Q: What does r2SCAN give for orthorhombic MgTe [Pnnm]?
A: The formation energy per atom is -1.03 eV per atom.
Experiment gives MgTe (wurtzite (B4), P63mc) a formation enthalpy of -208 kJ/mol (298 K).

Q: What does r2SCAN give for rhombohedral RePt3 [R-3m]?
A: The bulk modulus K is 292 GPa.

Task: estimate the r2SCAN+rVV10 result for the (10-1) surface plane of monoclinic Ba11Bi4Te5 [Cc].
Answer: surface energy σ 0.55 J m⁻²

Q: What does r2SCAN give for melilite-type Sr2ZnGe2O7?
A: The shear modulus μ is 38.4 GPa and the elastic modulus is 100 GPa.